Simulation summary

We ran r²SCAN on InAl2As2Sb (Pm) (on the lattice of GaAl2As2Sb) and found that its frequency of the lowest Γ-point optical mode (negative values denote imaginary frequencies) is 22.43 cm-1.
We ran EAM (force field) on TaCu (P4/nmm) (remark: doubtful: it relaxed to a cell whose proportions differ from the given one's by over 8%) and found that its frequency of the lowest Γ-point optical mode (negative values denote imaginary frequencies) is 112.1 cm-1.
When Ga2NiRhCa (No. 119) is calculated with HSEsol, the frequency of the lowest Γ-point optical mode (negative values denote imaginary frequencies) is 120.3 cm-1.
We ran MACE-MPA-0 (machine-learned potential) on Li2RbAs (No. 166) and found that its frequency of the lowest Γ-point optical mode (negative values denote imaginary frequencies) is 33.69 cm-1.